Computed values

formula; space group; system; method; remark; paramagnet's lasting local moment along one axis by DMFT on the frontier bands [μB]
Dy2Mo2O7; Fd-3m; bands: r2scan, kelvin: 600; r2SCAN+DMFT on the frontier bands at 600 K, paramagnetic; 4f moments left out; 2